Simulation summary

Co55B30P9Sc6 glass | DFT-r2SCAN (remark: a learned potential made the glass; this method failed its lab check) | lattice thermal conductivity at 300 K: 0.78 W/(m·K)